Simulation summary

## LaO3Sc (P3m1, no. 156)
LAK results
remark: doubtful: it includes the strain energy of another functional's geometry
formation enthalpy: -3.67 eV/atom

## AgCu3O2 (R-3m, no. 166)
PBE+D3(BJ) results
remark: doubtful: it includes the strain energy of another functional's geometry
formation enthalpy: -0.23 eV/atom

## 4H-S2Sn
PET-OMAD-S+D3(BJ) (machine-learned potential) results
formation enthalpy: -0.60 eV/atom
expt.: S2Sn (P-3m1): formation enthalpy = -40 kcal/mol (298 K)

## Ag3P7Sn (P21/m, no. 11)
LDA results
formation enthalpy: -0.09 eV/atom

## Sr2HfZrO6 (I4/m)
PBE results
remark: doubtful: it includes the strain energy of another functional's geometry
formation enthalpy: -3.32 eV/atom

## rock-salt ClLi
r2SCAN results
formation enthalpy: -2.06 eV/atom
expt.: formation enthalpy = -405 kJ/mol, or -2.1 eV/atom (298 K)

## O5TaV (Pm, no. 6)
PBE results
formation enthalpy: -2.49 eV/atom

## N6Ta5V (P-62m, no. 189)
optB86b-vdW results
remark: doubtful: it includes the strain energy of another functional's geometry
formation enthalpy: -1.34 eV/atom

## O5Ta2 (Pbam, no. 55)
r2SCAN results
remark: doubtful: it includes the strain energy of another functional's geometry
formation enthalpy: -2.98 eV/atom
expt.: O5Ta2 (phase not stated): formation enthalpy = -488.8 kcal/mol (298 K, combustion calorimetry)

## F3MnO9V5 (Amm2, no. 38)
PBE+U results
formation enthalpy: -2.59 eV/atom

## C2Cr5ScSn2 (I4/mmm, no. 139)
PET-OMat-S (machine-learned potential) results
formation enthalpy: -0.02 eV/atom

## InLiNa2P2 (P-4m2, no. 115)
PBE results
formation enthalpy: -0.48 eV/atom

## C6Nb5Ta (P-6, no. 174)
r2SCAN results
formation enthalpy: -0.21 eV/atom

## Rh4SnAs (R-3m)
LDA results
remark: doubtful: it includes the strain energy of another functional's geometry
formation enthalpy: -0.25 eV/atom

## Co4Fe3 (R-3m, no. 166)
PBEsol results
remark: doubtful: it includes the strain energy of another functional's geometry
formation enthalpy: 0.11 eV/atom

## NbO4Ta (Cmmm, no. 65)
LDA results
remark: doubtful: it includes the strain energy of another functional's geometry
formation enthalpy: -2.93 eV/atom

## B5GaN4P2 (Amm2, no. 38)
MACE-MPA-0 (machine-learned potential) results
remark: doubtful: it includes the strain energy of another functional's geometry
formation enthalpy: -0.15 eV/atom

## Se4VW (Cmmm, no. 65)
PBE results
remark: doubtful: it includes the strain energy of another functional's geometry
formation enthalpy: -0.29 eV/atom

## GaPtSrZn (R3m, no. 160)
PBEsol results
formation enthalpy: -0.61 eV/atom

## NaAg2BiS4 (I-42m)
SevenNet-l3i5 (machine-learned potential) results
formation enthalpy: -0.24 eV/atom

## MgSb2Si (Pna21, no. 33)
PBEsol results
formation enthalpy: -0.01 eV/atom

## O7ScSi2Y (C2/c, no. 15), C2 chemical order, 33% hetero-pairs
PBE results
remark: doubtful: it includes the strain energy of another functional's geometry
formation enthalpy: -3.15 eV/atom

## EuPd2Sn2 (P4/nmm)
SevenNet-0 (machine-learned potential) results
formation enthalpy: -0.74 eV/atom

## Al2BaSe6Zr (I-42m, no. 121)
PBE results
formation enthalpy: -0.96 eV/atom

## Br2Ni (P-3m1, no. 164), initial structure: 1T (octahedral)
rev-vdW-DF2 results
formation enthalpy: -0.60 eV/atom
expt.: formation enthalpy = -212 kJ/mol (CdI2 type)

## TaSi3Ge4 (P-4m2)
SCAN results
remark: doubtful: it includes the strain energy of another functional's geometry
formation enthalpy: 0.40 eV/atom

## Cd5SeTe4 (Imm2, no. 44)
r2SCAN results
formation enthalpy: -0.60 eV/atom

## AsBrHg2 (P3m1, no. 156)
PET-OMAD-S (machine-learned potential) results
formation enthalpy: -0.08 eV/atom

## antiperovskite Mn3PdN (Pm-3m), spins ferromagnetic
r2SCAN results
remark: doubtful: it includes the strain energy of another functional's geometry
formation enthalpy: -0.50 eV/atom

## CoPdSn2 (Pnnm, no. 58)
PBEsol results
formation enthalpy: -0.28 eV/atom

## B2Rh3Zr (P6/mmm, no. 191)
optB88-vdW results
remark: doubtful: it includes the strain energy of another functional's geometry
formation enthalpy: -0.60 eV/atom

## AlO3Y (R-3c, no. 167)
optB88-vdW results
formation enthalpy: -3.70 eV/atom
expt.: AlO3Y (perovskite, Pnma): formation enthalpy = -1813.4 kJ/mol (298 K)